Ge2As2Te5 in P-3m1 by HSE06 hybrid DFT -> calculated least direct gap 0.59 eV, calculated band gap with spin-orbit coupling 0.34 eV
In2V2O7 in Cm by HSEsol -> formation energy -2.19 eV/atom